- Sn4Si4C5Ge3 (P3m1), -2.4% biaxial strain in the (0001) plane: rev-vdW-DF2 (remark: doubtful) strain energy 15.21 meV/atom
- rhombohedral barium titanium oxide, +1% [0001] uniaxial strain: PET-OMat-S (machine-learned potential) strain energy 0.763 meV/atom, uniaxial stress (tension positive) 1.790 GPa
- Sb2Te3 (R-3m), +1.5% uniaxial strain along [11-20], other dimensions held: PET-OMAD-S+D3(BJ) (machine-learned potential) strain energy 1.536 meV/atom, uniaxial stress (tension positive) 1.089 GPa
- Ti2CN (No. 156), -2.4% [0001] uniaxial strain: PET-OMat-S (machine-learned potential) strain energy 7.404 meV/atom, uniaxial stress (tension positive) -9.900 GPa
- CdSnF6 (R-3), +1.5% biaxial strain in the (0001) plane: LDA (remark: doubtful: it relaxed to a cell whose proportions differ from the given one's by over 8%) strain energy 0.687 meV/atom, mean in-plane stress σ_∥ (positive = tensile) 0.561 GPa
- WMoS2Se2 (P3m1), +3% biaxial strain in the (0001) plane: GFN1-xTB (tight binding) strain energy 18.80 meV/atom, mean in-plane stress σ_∥ (positive = tensile) 5.232 GPa
- LiF2H (R-3m), +2% biaxial strain in the (0001) plane: PBE+D3(BJ) strain energy 1.716 meV/atom, mean in-plane stress σ_∥ (positive = tensile) 1.574 GPa
- TaVCo4 (No. 216), ε = -3.6% along [001], all other strain components zero: PBEsol (remark: doubtful) strain energy 20.52 meV/atom